Li8SrPb3Ge4S16 (space group I-4m2) by r²SCAN → heat of formation -1.07 eV atom⁻¹
Li2Zr3Ta2C4N2 (space group P-3m1) by r²SCAN → heat of formation -0.91 eV atom⁻¹
LaY3Hf2Ta2N10 (space group Pm) by r²SCAN → heat of formation -1.72 eV atom⁻¹
Y3Ga3Al2O12 (space group Ia-3d) by r²SCAN → heat of formation -3.13 eV atom⁻¹
Sc2WO6 (space group P-31m) by r²SCAN → heat of formation -3.10 eV atom⁻¹
Ca4ZrN4 (space group P-43m) by r²SCANh → heat of formation -0.71 eV atom⁻¹
K3AgMg4(AsO4)2(PO4)2·4H2O (space group P1) by HSE → heat of formation -1.86 eV atom⁻¹
Mg4Si7O18 (space group Cccm) by r²SCAN → heat of formation -2.98 eV atom⁻¹
CoOsGe2 (space group P21) by r²SCAN → heat of formation 0.02 eV atom⁻¹
cupric dichromate (space group C2/c) by r²SCAN+U+rVV10 → heat of formation -1.36 eV atom⁻¹
Na3HgRu4O12 (space group R3) by HSE → heat of formation -1.09 eV atom⁻¹
LiTa7O12 (space group P-31m) by r²SCAN → heat of formation -2.59 eV atom⁻¹
β-sulfuric anhydride (space group P21/c) by r²SCAN → heat of formation -1.12 eV atom⁻¹ [measured: formation enthalpy -454.51 kJ/mol (beta)]
Cs4BaCaH8 (space group P4/nmm) by r²SCAN → heat of formation -0.41 eV atom⁻¹
Bi2HfO4S (space group P4/mmm) by r²SCAN → heat of formation -2.02 eV atom⁻¹
LiSrZnAlO4 (space group I-4) by r²SCAN → heat of formation -2.62 eV atom⁻¹
Rh5CuIn6 (space group P-3m1) by r²SCAN+rVV10 → heat of formation -0.42 eV atom⁻¹
Li3MnAg4Sn4 (space group P-43m) by r²SCAN → heat of formation -0.08 eV atom⁻¹
tantalum tetratelluride (space group P4/ncc) by r²SCAN+rVV10 → heat of formation -0.30 eV atom⁻¹
BaHfV2O8 (space group C2/m) by r²SCAN → heat of formation -3.12 eV atom⁻¹
CaPbMgWO6 (space group P21) by r²SCAN+rVV10 → heat of formation -2.60 eV atom⁻¹
LiAlSi2P4 (space group I-4) by r²SCAN+rVV10 → heat of formation -0.46 eV atom⁻¹
La2Ga2Te (space group R-3m) by r²SCAN+rVV10 → heat of formation -1.28 eV atom⁻¹
BaPa2Re2N8 (space group Pmma) by r²SCAN+rVV10 → heat of formation -1.09 eV atom⁻¹
wolframite-type gallium orthoniobate by HSE → heat of formation -2.41 eV atom⁻¹
Si3C5 (space group I-42m) by r²SCAN → heat of formation 0.10 eV atom⁻¹
Ga36AsN35 (space group P3m1) by r²SCAN → heat of formation -0.61 eV atom⁻¹
CaIrSi (space group P4/nmm) by r²SCAN → heat of formation -0.88 eV atom⁻¹
Rb4Nb4SbO6(B2O5)3(BO3) (space group P1) by r²SCAN → heat of formation -2.61 eV atom⁻¹
Na2BiCu4O8 (space group I4/mmm) by r²SCAN → heat of formation -0.94 eV atom⁻¹
NiPtO3 (space group R3c) by r²SCAN+U → heat of formation -0.91 eV atom⁻¹
monoclinic tantalum(IV) telluride (space group C2/m) by rev-vdW-DF2 → heat of formation -0.35 eV atom⁻¹